Formula	Symmetry	Case	Theory	Remark	Highest zone-center phonon frequency [cm-1]
trigonal ordered ZnS0.5Se0.5	#156	(0001) biaxial strain, ε∥ = -4.5%, ε⊥ = 0	GGA-PBE	without LO-TO splitting	322